DFT results

[r²SCAN] Sn3GeO8 [C222]: cell length a = 5.549 Å, cell length b = 9.908 Å, lattice parameter c = 5.562 Å
[PBEsol] orthorhombic AlNbW2 [Immm]: density of states N(E) averaged over approximately EF ± 0.4 eV = 0.879 states/eV per atom, shear modulus (VRH average) = 55.70 GPa, isotropic Young's modulus in the Voigt–Reuss–Hill (VRH) scheme = 154.4 GPa, Poisson's ratio (Voigt–Reuss–Hill average) = 0.386, longitudinal sound speed in the polycrystalline material = 4.829 km/s, shear sound speed (polycrystalline) = 2.084 km/s
[TPSSh] orthorhombic Au4Br3F [Cmm2], platinum at the gold position (Pt(Au)) (next to 2 Br), 1 of 16 replaced: calculated largest eigenvalue gap in the neighborhood of the Fermi level = 0.726 eV, highest spin magnetic moment among all atomic sites = 0.348 μB
[r²SCAN] monoclinic WO3 [P21/c], La substituting for W (site 2 of 2), 1 in 8: highest spin magnetic moment among all atomic sites = 0.849 μB
[AM05] trigonal MoRh2Ti3 (10-10) [P-3m1], 11.3 Å thick: density of states N(E) averaged over approximately EF ± 0.2 eV = 0.652 states/eV per atom
[r2SCAN+SOC] cubic Ir3U (111) [Pm-3m], 6.9 Å thick: density of states N(E) averaged over approximately EF ± 0.2 eV = 1.152 states/eV per atom
[PBEsol] NbRuRhAl, (110) film, about 8 Å thick: density of states N(E) averaged over approximately EF ± 0.2 eV = 0.610 states/eV per atom
[HSE06] SrAgTeF [P4/nmm]: calculated minimum direct band gap = 2.195 eV
[PBEsol] trigonal AgF6RhTl [P312], neutral interstitial thallium (Tl(i)), simulation box of 27 atoms: density of states N(E) averaged over approximately EF ± 0.4 eV = 0.662 states/eV per atom, spin polarisation of the electronic states near the Fermi level = -26.49 %, cell spin magnetic moment = 1.947 μB, highest spin magnetic moment among all atomic sites = 0.335 μB
[HSE06] rhombohedral CdCl6Sn (11-20) [R-3], 9.4 Å thick: calculated bandgap energy = 2.53 eV
[vdW-DF2] orthorhombic Ir5V (100) [Cmmm], 7.6 Å thick: electron work function = 4.81 eV
[PET-OMat-S (machine-learned potential)] monoclinic Au2PdSb2Sn2 (110) [C2/m], 7.9 Å thick: surface energy σ = 0.50 J/m2
[r²SCAN] CuInSn [R-3m]: cell length a = 4.494 Å, lattice parameter c = 21.99 Å, density = 7.696 g cm⁻³, average nearest-neighbor distance ⟨dNN⟩ = 2.730 Å, minimum interatomic distance = 2.723 Å
[r2SCAN+rVV10] Ni4Cu3Al [Pmm2], neutral Ni-on-Al antisite, 32-atom cell, from the pure elements: formation energy E_f = 0.85 eV
[SOGGA] tetragonal Al2GaMn (100) [I4/mmm], 7.5 Å thick: total magnetic moment per atom = 0.58 Bohr magnetons per atom
[HLE17] tetragonal Ag2GaS4Sc [I-4]: calculated largest eigenvalue gap in the neighborhood of the Fermi level = 2.174 eV, calculated E_gap (HOMO-LUMO) = 2.174 eV